Calculated properties

1. InB₃P₂As₂ (space group Cm): PET-OMAD-S (machine-learned potential) lowest optical phonon at the zone centre (negative if imaginary) 83.50 cm⁻¹
2. Nb₅Mo₃ (space group P4/mmm): PBEsol lowest optical phonon at the zone centre (negative if imaginary) 57.87 cm⁻¹
3. Li2NaZnF6 (space group Fm-3m): HSE06 lowest optical phonon at the zone centre (negative if imaginary) -474.8 cm⁻¹
4. Ga₃Al₂N₄P (space group Cm), +2% biaxial strain in the (010) plane: r2SCAN lowest optical phonon at the zone centre (negative if imaginary) 114.2 cm⁻¹
5. Pb₅Se₄Te (space group C2/m), -0.75% uniaxial strain along [001]: r2SCAN lowest optical phonon at the zone centre (negative if imaginary) 15.88 cm⁻¹
6. WSnPtS6 (space group Cm): rVV10 lowest optical phonon at the zone centre (negative if imaginary) 51.77 cm⁻¹
7. Ca2MgTe3 (space group P-3m1): r2SCAN lowest optical phonon at the zone centre (negative if imaginary) 64.87 cm⁻¹, mean lattice thermal conductivity at 300 K 3.135 W/(m K), lattice thermal conductivity across the c axis at 300 K 2.842 W/(m K), lattice thermal conductivity along the c axis at 300 K 3.722 W/(m K), mean lattice thermal conductivity at 300 K with a single isotope of each element 3.190 W/(m K)
8. magnesium selenide (space group P4₂/mnm): optB88-vdW lowest optical phonon at the zone centre (negative if imaginary) 33.90 cm⁻¹
9. NbCo₄Al (space group F4̄3m), +0.75% uniaxial strain along [001]: r2SCAN lowest optical phonon at the zone centre (negative if imaginary) 25.75 cm⁻¹
10. NbGa (space group Cmmm): PET-MAD-S 1.6 (machine-learned potential) (remark: doubtful: it relaxed to a cell whose proportions differ from the given one's by over 8%) lowest optical phonon at the zone centre (negative if imaginary) 120.4 cm⁻¹
11. Rb₂CdF₂Br₂ (space group I4/mmm): r2SCAN lowest optical phonon at the zone centre (negative if imaginary) 46.17 cm⁻¹, mean electronic relative permittivity 2.732, long-wavelength refractive index (mean over directions) 1.653, birefringence (extraordinary less ordinary index) 0.080
12. CoAl₂ (space group Fm3̄m): MACE-MPA-0 (machine-learned potential) lowest optical phonon at the zone centre (negative if imaginary) 225.2 cm⁻¹